With HISS, we obtain for interstitially incorporated O close to where an amorphous Al2O3 film meets bixbyite-phase In2O3(001) (0.0 Å into the amorphous Al2O3 from interface 2, bonded to 2 Al + 1 O at charge +2, bonded to 4 In at charge -2) (remark: one site in one model; a metastable level in HSE06; not converged with the cell's size; the same calculation in HSE06 missed its lab check) an E_V-referenced ε(+2/+1) of bixbyite In2O3 of 2.13 eV.